First-principles data

r2SCAN+rVV10 gives 4Ha-NbSe2 a root-mean-square displacement of Nb along one axis at 0 K of 0.035 angstrom and a root-mean-square displacement of Se along one axis at 0 K of 0.039 angstrom.
DFT-r2SCAN gives Sc4SeS3 (space group P63/mmc) a resistivity ρ at 300 K of 58.0 μΩ·cm.
r2SCAN + SOC predicts that p-type carriers in tetragonal KPb2Br5 (space group I4/mcm) has a Seebeck coefficient at 900 K and a carrier concentration of 1e+18 cm⁻³ of 792 uV/K, a Seebeck coefficient at 900 K and a carrier concentration of 1e+19 cm⁻³ of 593 uV/K, a Seebeck coefficient at 900 K and a carrier concentration of 1e+20 cm⁻³ of 394 uV/K and a Seebeck coefficient at 900 K and a carrier concentration of 1e+21 cm⁻³ of 192 uV/K.
r2SCAN+rVV10 gives salesite Cu(IO3)(OH) a minimum H–O interatomic distance of 0.98 angstrom, a minimum I–O interatomic distance of 1.81 angstrom and a minimum Cu–O interatomic distance of 1.94 angstrom.
r2SCAN + SOC predicts that free carriers (electrons) in monoclinic Na3B3O4(OH)4 (space group Cc) has a Seebeck coefficient at 300 K and a carrier concentration of 1e+18 cm⁻³ of -417 uV/K, a Seebeck coefficient at 300 K and a carrier concentration of 1e+19 cm⁻³ of -225 uV/K and a Seebeck coefficient at 300 K and a carrier concentration of 1e+20 cm⁻³ of -75 uV/K.
r2SCAN+U and HSE06 predicts that monoclinic Ca2Mn2Si4O11(OH)4·2H2O (space group C2) (remark: signs depend on the cell's orientation) has an e34 coefficient of 0.14 C/m² and an e36 coefficient of -0.05 C/m².
DFT-r2SCAN gives orthorhombic LiAl(CN2)2 (space group Pbcn) an εs of 9.9.
r2SCAN + SOC predicts that p-type carriers in hexagonal WSe2 (space group P6_3mc) (remark: The undoped crystal's own electrons and holes change the coefficient by 10 μV/K or more up to 10¹⁸ per cm³ at 900 K, and the second set's often at heavier doping and lower temperature too. Those values hang on the gap, and on giving electrons and holes the same relaxation time. r2SCAN usually makes a gap too narrow. HSE06 gives these bands a gap of 1.46 eV) has a Seebeck coefficient at 300 K and a carrier concentration of 1e+18 cm⁻³ of 484 uV/K, a Seebeck coefficient at 300 K and a carrier concentration of 1e+19 cm⁻³ of 290 uV/K, a Seebeck coefficient at 300 K and a carrier concentration of 1e+20 cm⁻³ of 137 uV/K and a Seebeck coefficient at 300 K and a carrier concentration of 1e+21 cm⁻³ of 38 uV/K.
HSE06 + SOC predicts that p-type carriers in orthorhombic perovskite SrHfO3 (space group Pnma) has a Seebeck coefficient at 600 K and a carrier concentration of 1e+18 cm⁻³ of 862 uV/K, a Seebeck coefficient at 600 K and a carrier concentration of 1e+19 cm⁻³ of 664 uV/K, a Seebeck coefficient at 600 K and a carrier concentration of 1e+20 cm⁻³ of 466 uV/K and a Seebeck coefficient at 600 K and a carrier concentration of 1e+21 cm⁻³ of 270 uV/K.
HSE06 + SOC gives p-type carriers in monoclinic SrAg2SnSe2S2 (space group C2) a peak thermoelectric power factor per relaxation time at 300 K of 3.0 ×10¹⁰ W/(m K² s), a peak thermoelectric power factor per relaxation time at 600 K of 8.1 ×10¹⁰ W/(m K² s) and a peak thermoelectric power factor per relaxation time at 900 K of 15 ×10¹⁰ W/(m K² s).
DFT-r2SCAN predicts that tetragonal AgCu2PSe4 (space group I-42m) has a root-mean-square displacement of silver along the c axis at 298 K of 0.169 angstrom, an rms displacement of Ag perpendicular to c at 298 K of 0.184 angstrom, a root-mean-square displacement of copper along the c axis at 298 K of 0.150 angstrom, an rms displacement of Cu perpendicular to c at 298 K of 0.149 angstrom, a root-mean-square displacement of phosphorus along the c axis at 298 K of 0.096 angstrom and an rms displacement of P perpendicular to c at 298 K of 0.094 angstrom.
DFT-r2SCAN gives monoclinic ScP5 (space group P2_1/m) (T = 300 K) a cubic force at classical thermal amplitudes (% of harmonic) of 16, a four-phonon scattering as a percentage of all scattering of heat-carrying phonons of 5 and a percentage contribution of tunneling to thermal conductivity of 1.